DFT results

TaNbC in No. 156 / PBE (remark: doubtful: it includes the strain energy of another functional's geometry) / heat of formation -0.6 eV/atom